Simulation summary

crystal, symmetry, case, method, remark, result, measured
trigonal FeMnCo2Ni8, "P-31m, trigonal", -, MEAM (force field), -, elastic constant C44 73.24 GPa; Γ-point frequency of the computational cell's topmost phonon branch 291.3 1/cm; Poisson's ratio (Voigt–Reuss–Hill average) 0.307; longitudinal wave speed c_L in a polycrystal 5.894 km s⁻¹; polycrystalline shear wave velocity 3.113 km s⁻¹; Debye temperature from elastic wave velocities 463.6 K, -
orthorhombic Zr2Sn, "Pnma, orthorhombic", -, r2SCAN+SOC, -, E_f -0.54 eV per atom, -
trigonal HfV3Ga2N2, "P3m1, trigonal", "C replacing N (C_N) (next to 3 Hf and 3 V), site fraction 1/8", LDA, doubtful: it includes the strain energy of another functional's geometry, substitution energy E_sub 2.32 eV, -
Sc4Co2Au, -, "(0001) film, approximately 14 Å thick, indexed in the ordered unit cell, with Zr on the outermost Sc sites", MS1, -, D(E) averaged from about 0.2 eV below to about 0.2 eV above E_F 0.527 states/eV per atom, -
geikielite (MgTiO3), "R-3, rhombohedral", "Au replacing Mg (Au_Mg), site fraction 1/8", PBEsol, doubtful: the cell isn't fully relaxed, total spin magnetic moment of the cell 1 μ_B; max. atomic spin moment m_s 0.443 μ_B, -
monoclinic Ti3Hf2C2N3, "C2, monoclinic", "O replacing C (O_C) (next to 2 Hf and 4 Ti), site fraction 1/10", r2SCAN, -, a-axis length 5.387 Å; length of lattice vector b 15.61 Å; cell parameter along the c axis 3.130 Å; average distance from the impurity site to the 6 nearest atoms 2.283 Å; change in average atomic volume -0.106 %, -
orthorhombic Au3Sb, "Pmmn, orthorhombic", -, PBEsol, -, D(E) averaged from about 0.4 eV below to about 0.4 eV above E_F 0.349 states/eV per atom, -
monoclinic Ta3MoAs4P4, "Cm, monoclinic", -, HSE06, -, D(E) averaged from about 0.4 eV below to about 0.4 eV above E_F 0.215 states/eV per atom, -
Mg3RhZn8, R3m, -, PBEsol, -, E_f -0.19 eV per atom, -
Mn5Te4, I4/m, -, PBEsol, -, E_f -0.05 eV per atom, -
monoclinic VCo2, "C2/m, monoclinic", -, r2SCAN, doubtful, D(E) averaged from about 0.4 eV below to about 0.4 eV above E_F 0.911 states/eV per atom; spin polarisation near the Fermi level -27.85 %; max. atomic spin moment m_s 1.527 μ_B, -
monoclinic Mo4ReS8Se2, "Cm, monoclinic", "sheet, 1L", r2SCAN+D3(BJ)+SOC, -, E_vac − E_F 4.17 eV, -
rhombohedral Ta2Mo3, "R-3m, rhombohedral", "neutral Mo vacancy defect (Vac_Mo) (next to 4 Mo and 4 Ta), 35-atom supercell, Ta-rich conditions", r2SCAN, -, energy of formation 3.96 eV, -
ilmenite-type ZnSiO3, "R-3, rhombohedral", -, optB88-vdW, -, E_f -2.38 eV per atom, ZnSiO3 (phase not stated): formation enthalpy -1260 kJ/mol (298 K)
monoclinic AgCu4Zn8, "C2/m, monoclinic", "neutral H in an interstitial position (H_i), relative to the pure elements, supercell of 26 atoms", LDA, doubtful: it includes the strain energy of another functional's geometry, energy of formation 0.37 eV, -
tetragonal Ru2Rh3CoAl6, "I4/mmm, tetragonal", "neutral Rh vacancy defect (Vac_Rh) (8-fold site), 24 atoms/cell", HSE12s, -, D(E) averaged from about 0.4 eV below to about 0.4 eV above E_F 0.170 states/eV per atom, -